At the DFT-r2SCAN level, monoclinic Zn2Au8Pd [C2/m] shows an E_form of -0.13 eV/atom.

According to DFT-r2SCAN, orthorhombic In3Mg13 [Amm2] has an E_form of -0.05 eV/atom.

According to r²SCAN+rVV10, trigonal SnBiCsCl6 [P312] has an E_form of -1.46 eV/atom.

At the DFT-r2SCAN level, B2 AlCo [Pm-3m] shows an E_form of -0.54 eV/atom. When it is measured, the formation enthalpy is -26.4 kcal/mol (298 K).